DFT results

- CsRh6Al4As2 (P4/mmm): r2SCAN meta-GGA formation enthalpy -0.9 eV atom⁻¹
- Ta₃Sb₅O₁₆ (P1): r2SCAN meta-GGA formation enthalpy -2.2 eV atom⁻¹
- Ta₄W₁₈AsP (P4mm): r2SCAN meta-GGA formation enthalpy -0.1 eV atom⁻¹
- LuYMg₂O₄F₂ (R3m): HSE06+D3 formation enthalpy -3.5 eV atom⁻¹
- CaMo₃S₄ (P1̄): r2SCAN meta-GGA formation enthalpy -1.2 eV atom⁻¹
- In₆AlAs₇ (R3): r2SCAN+rVV10 formation enthalpy -0.4 eV atom⁻¹
- GaAlO₃ (C2/c): HSE06 hybrid DFT formation enthalpy -2.6 eV atom⁻¹
- Y₃NpGe₃ (R3c): r2SCAN meta-GGA formation enthalpy -0.9 eV atom⁻¹
- BaSr4Zn2TiN6 (P4/nmm): r2SCAN meta-GGA formation enthalpy -0.9 eV atom⁻¹
- Cd₂AuAlS₄ (I4̄2m): r2SCAN meta-GGA formation enthalpy -0.8 eV atom⁻¹
- Mg₇Be₁₆N₁₅ (P3̄1m): r2SCAN meta-GGA formation enthalpy -1.1 eV atom⁻¹
- AgBiCr₄O₁₄ (I4): r2SCAN meta-GGA formation enthalpy -1.6 eV atom⁻¹
- ordered Ga₀.₅Al₀.₅As (Pmc2₁): r2SCAN meta-GGA formation enthalpy -0.5 eV atom⁻¹
- NaTaW₃O₁₂ (C2/c): HSE06 hybrid DFT formation enthalpy -2.3 eV atom⁻¹
- Na₂Bi (Immm): r2SCAN+rVV10 formation enthalpy -0.4 eV atom⁻¹
- Sr₈Zn₄Ta₃SbO₂₀F₄ (P1̄): r2SCAN+rVV10 formation enthalpy -3.0 eV atom⁻¹